CsAu4 [P-6m2] by r²SCAN+rVV10 → net magnetization 0.0 μB per atom
YLiGe₂Se₄ [Cm], (112̄)-oriented surface by DFT-r2SCAN → specific surface energy 0.3 J/m^2
δ-GaSe [P63mc] by HSE06+D3 → net magnetization 0.0 μB per atom
TlGa3O6 [Cm] by DFT-HSE06 → net magnetization 0.0 μB per atom
Ag₂CuTaTe₄ (silver copper tantalum telluride) [P4̄2m] by DFT-r2SCAN → formation energy -0.3 eV atom⁻¹
Ga₂TeSe₂ [Imm2], (112)-oriented surface by r²SCAN+rVV10 → specific surface energy 0.4 J/m^2
GaBeBO₄ [R3], temperature: 300 by DFT-r2SCAN → r2SCAN Boltzmann-transport lattice thermal conductivity κl along the best-conducting direction at 300 K 27.13 W/(m K), r2SCAN-BTE orientationally averaged lattice thermal conductivity at 300 K in the isotopically pure limit 21.55 W/(m K), proportion of heat-carrying phonon scattering due to four-phonon interactions in an r2SCAN BTE calculation at 300 K 3.5 %, r2SCAN BTE mean free path Λ50 at 50% thermal conductivity accumulation at 300 K 197.4 nm, κph,a (300 K, r2SCAN BTE) 18.37 W/(m K), phonon thermal conductivity along b at 300 K from r²SCAN Boltzmann transport calculations 18.37 W/(m K)
BeRe2O8 [P-3m1] by DFT-HSE06 → p-type Fermi surface complexity factor calculated with the HSE06 hybrid functional 1.9, HSE06 hole effective mass along the lightest direction 2.20 m_0, minimum vertical separation between the two highest valence bands near the VBM (HSE06) 0.06 eV, assured hole complexity factor calculated with the HSE06 hybrid functional 1.6, assured valence-band density of states effective mass at the HSE06 level 3.44 m_0, average effective mass of holes parallel to the layers from HSE06 2.20 m_0
La2MoO6 [I41/acd] by MPB, on r²SCAN with the gap of HSE06 → shortest wavelength with anomalous dispersion in a waveguide 633 nm
Mg₆SeS₅ [P4̄m2] by DFT-HSE06 → cell volume per atom 29 Å³/atom
Tl₂Zn₃Te₄ (thallium zinc telluride) [P3̄m1] by DFT-r2SCAN → net magnetization 0.0 μB per atom
Er₂GaSi (erbium gallium silicide) [Pmc2₁] by r²SCAN+rVV10 (remark: 4f moments left out) → net magnetization 0.0 μB per atom
Al₂Sc₅LuLa₈O₂₄ [P1̄] by DFT-r2SCAN → optical dielectric constant 4.55, frequency of the lowest Γ-point optical mode 64 1/cm, highest optical phonon frequency for q → 0 including the nonanalytic term 706 1/cm, mean infrared-active phonon frequency 140 1/cm
ThOBr₂ [R3m] by DFT-HSE06 → theoretical energy gap 4.2 eV
GaGe₂ (gallium germanide) [I4₁/amd] by DFT-r2SCAN → cell volume per atom 23 Å³/atom
ordered Ga₀.₂₅Al₀.₇₅N [P4̄m2], temperature: 300, grain: 20 by DFT-HSE06 → phonon thermal conductivity in the direction of highest conductivity at 300 K from HSE06 Boltzmann transport calculations 153.18 W/(m K), κL,avg (300 K, isotopically pure, BTE, HSE06) 133.90 W/(m K), proportion of heat-carrying phonon scattering due to 4-phonon interactions at 300 K (Peierls-Boltzmann equation, HSE06 hybrid functional) 2.0 %, MFP below which phonons contribute 50% of κ_lat at 300 K (HSE06, BTE) 163.4 nm, phonon thermal conductivity along a at 300 K from the BTE with HSE06 force constants 153.18 W/(m K), κL along b at 300 K (BTE, HSE06) 153.18 W/(m K)